amorphous In-Ga-Zn oxide (In:Ga:Zn = 3:1:1), O atom (bonded to 3 In and 1 Zn at 2.06 to 2.29 Å), defect-free, quenched sample 2; LAK on r2SCAN geometries (remark: such values missed their lab check; a learned potential made the glass); ¹⁷O quadrupole coupling C_Q (eQV_zz/h): 2.89 MHz